Computed values

Within r2SCAN, NaBiHf2O6 (space group C2/m) (on the lattice of NaBiTi2O6) is found to have a m_h* (harmonic average over directions) of 2.130 mₑ.